First-principles data

rev-vdW-DF2 run on the reaction Cu(P(CH3)3)(acac)* → Cu(CH3C(O)CHC(CH2)O)(P(CH3)3)* + H* on Al/Cu-terminated η2-CuAl(001) (axes b < c < a), acac: acetylacetonate (remark: this method missed its lab check) finished: activation energy (E_a) relative to the adsorbed reactant state = 0.63 eV, energy of the activated complex relative to the reactant in the gas phase = -2.64 eV
r2SCAN+rVV10 run on initially bare GaN(10-10), after replacing 2 N by 3 O at 2.0 places per nm², 0.99 nm² cell finished: mean net atomic charge (Bader) before modification, surface Ga that gains 2 added O neighbors = 1.60 e, avg. Bader partial charge, surface Ga carrying 2 added O, after modification = 1.78 e, avg. Ga-N back bond length, surface before modification, intact bonds, surface Ga with 2 added O = 1.926 Å, mean Ga–N back-bond length after modification, intact back bonds of surface Ga bonded to 2 added O = 1.960 Å
DFT (PBEsol) run on Hf diffusion within the Σ5 symmetric tilt grain boundary with (310) boundary plane and [001] tilt axis in fcc Rh (remark: the same calculation in r2SCAN missed its lab check) finished: migration energy of the Hf–vacancy pair on Rh sites along [001] = 1.47 eV, migration energy of the Hf–vacancy pair on Rh sites along [1-30] = 1.63 eV, E_m^[001] (Hf interstitial/interstitialcy) = 1.53 eV
hybrid DFT (HSE06) run on α-aluminum(III) oxide in R-3c, Y_Al–N_O complex, charge 0, spin 1/2, about C1 symmetry, nucleus: Y with 5 O at 2.06 to 2.28 Å and 1 N at 2.31 Å, part of the defect, 2.31 Å from the atom with the most spin (remark: the isotropic part lacks core polarization) finished: ⁸⁹Y isotropic hyperfine coupling constant = -30.5 MHz, anisotropic ⁸⁹Y hyperfine parameter b (A∥ = a + 2b) = -7.08 MHz
DFT (PBEsol) run on w-indium mononitride, Ti_In, charge +1 (remark: from a small supercell, whose images affect the defect strongly) finished: d(Ti–N) to the closest N atom = 1.95 Å, 2nd to 4th shortest Ti–N interatomic distance = 1.97 Å
r2SCAN ΔSCF run on amorphous indium zinc oxide with an atomic In:Zn ratio of 1:3, O atom (neighbours Zn at 2.01 Å (which has 4 O), Zn at 2.04 Å (3 O), Zn at 2.05 Å (4 O), Zn at 2.10 Å (4 O), Zn at 2.44 Å (5 O); 3.21 Å from the defect) at an O vacancy with one H 2.2 Å away (charge -1; as H on metal; the missing O was bonded to 1 In and 3 Zn; the metals nearest to the vacant site are Zn at 1.6 Å, In at 1.9 Å, Zn at 2.1 Å, Zn at 2.2 Å and Zn at 3.2 Å) (remark: not checked against measurements; a learned potential made the glass; the structure isn't a minimum in HSE06; it may ionize in a larger cell; metals trap two of the electrons, and in HSE06 such forms are almost never as stable as charge +1; without the cell's charged background, about 0.2 eV higher per unit of positive charge) finished: O 1s XPS binding energy shift vs. the mean over O atoms in the defect-free film = -0.47 eV
r2SCAN with a full core hole run on amorphous Ga-Zn oxide (Ga:Zn = 1:5), O atom (neighbours Ga at 1.84 Å (which has 4 O), Zn at 1.90 Å (3 O), Zn at 1.95 Å (4 O); 2.86 Å from the defect) at an O vacancy (charge 0; the missing O was bonded to 4 Zn; nearest metals Zn at 1.6 Å, Zn at 1.7 Å, Zn at 1.7 Å, Zn at 2.0 Å and Zn at 3.1 Å), 1 eV broadening, energy scale calibrated to ZnO's measured peak (remark: such values missed their lab check; a learned potential made the glass) finished: onset energy of the oxygen K-edge NEXAFS spectrum at the 0.25 Mb level = 531.75 eV, centroid energy of the O K-edge absorption spectrum between 528 and 548 eV = 538.73 eV, O K-edge XAS peak position (1st of 2 peaks) = 536.2 eV, O K-edge NEXAFS peak energy (2nd peak out of 2) = 543.1 eV
harmonic transition-state theory on optB88-vdW//rev-vdW-DF2 run on the reaction (CH3)3CNH2* → CH3C(CH2)(CH3)NH2* + H* on Ru(0001) precovered with 5.9 CH3 per nm², 1.02 nm² cell (remark: the same calculation in rev-vdW-DF2 missed its lab check on clean surfaces' barriers; may be too fast, as any rise to the separated fragments isn't counted) finished: log10 of the forward rate constant in s⁻¹ at 200 °C = 6.3, log10 of the forward rate constant in s⁻¹ at 300 °C = 7.4, log10 of the forward rate constant in s⁻¹ at 400 °C = 8.2